Calculations on TaSbS2 (P-6m2) with revPBE (remark: doubtful) yield a mean Fermi velocity of 7.509 10⁵ m/s.